DFT results

hexagonal lanthanum(III) oxide, substitutional aluminum impurity at the lanthanum site next to a substitutional strontium impurity at the lanthanum site (Al_La–Sr_La), net charge -1, C1 with pseudo-Cs symmetry | RPBE at r²SCAN's lattice | ⟨d(Al–O)⟩ over 4 O neighbors of the defect Al: 1.812 Å